First-principles data

r2SCAN+rVV10 shifted to the HSE06 gap run on monoclinic Sr6Bi3As [P21/c, monoclinic] finished: n(0) = 2.99, ε_inf = 8.96, real refractive index (589 nm) = 3.69, double refraction at long wavelengths = 0.079, birefringence Δn at 589 nm = 0.272, photon energy at which the direct absorption coefficient reaches 1 μm⁻¹ = 1.02 eV